Computed values

| compound | space group | system | method | remark | result |
|---|---|---|---|---|---|
| HfZrN2 | P4/mmm | +2% biaxial strain in the (100) plane | PET-OMAD-S (machine-learned potential) | - | ΔE vs. the undeformed cell 13.08 meV atom⁻¹; average in-plane stress (tensile positive) 8.690 GPa |
| MgZn3O4 | Amm2 | -3.6% biaxial strain in the (010) plane | rigid-ion Morse (force field) | - | ΔE vs. the undeformed cell 22.51 meV atom⁻¹; average in-plane stress (tensile positive) -8.393 GPa |
| In3Sn2 | Fmmm | +1.6% biaxial strain in the (001) plane | SevenNet-0 (machine-learned potential) | doubtful: it relaxed to a cell whose proportions differ from the given one's by over 8% | ΔE vs. the undeformed cell 0.659 meV atom⁻¹; average in-plane stress (tensile positive) 0.225 GPa |
| TiSi3C4 | P-4m2 | +2.4% uniaxial strain along [001], other dimensions held | GFN1-xTB (tight binding) | - | ΔE vs. the undeformed cell 5.125 meV atom⁻¹; axial stress under uniaxial loading (tensile positive) 5.958 GPa |